Cu2ZnTiS2Se2 (space group Ama2)
functional: optPBE-vdW
average DOS within approximately ±0.4 eV of the Fermi level: 0.471 states/eV per atom
spin polarization ratio near the Fermi energy: 21.95 %
maximum atom-resolved spin moment: 0.283 μB

Nb6PdGa (space group P3)
functional: DFT-PBEsol
average DOS within approximately ±0.4 eV of the Fermi level: 1.017 states/eV per atom
ΔE vs. Pm-3 order: -22.62 meV/atom

GaMnIr2 (space group P4/mmm), up-up-down spin configuration
functional: DFT (LDA)
average DOS within approximately ±0.4 eV of the Fermi level: 0.532 states/eV per atom
spin polarization ratio near the Fermi energy: 18.94 %
maximum atom-resolved spin moment: 3.316 μB
energy relative to the solution from a ferromagnetic initial guess: 24.95 meV per Mn atom

La5Zn3 (space group P63/mcm)
functional: OFR2
average DOS within approximately ±0.4 eV of the Fermi level: 1.329 states/eV per atom

ordered Cu5Al0.5In0.5 (space group P-62m), -2% isotropic strain within the (0001) plane
functional: DFT-PBEsol
average DOS within approximately ±0.4 eV of the Fermi level: 0.278 states/eV per atom
E_strained − E_unstrained: 10.00 meV/atom
mean in-plane normal stress in the tension-positive convention: -6.820 GPa

RuCo2Ni2Si10 (space group R3m), -3.6% biaxial strain parallel to (0001), zero out-of-plane strain
functional: DFT-HSE06
average DOS within approximately ±0.4 eV of the Fermi level: 0.186 states/eV per atom

InGa6N4As3 (space group R3m), +1% biaxial strain in the (0001) plane, other dimensions held
functional: optPBE-vdW
average DOS within approximately ±0.4 eV of the Fermi level: 0.107 states/eV per atom

Sr2RuMnO6 (space group P4/mcc)
functional: DFT-r2SCAN
remark: doubtful
average DOS within approximately ±0.4 eV of the Fermi level: 0.232 states/eV per atom
spin polarization ratio near the Fermi energy: -29.82 %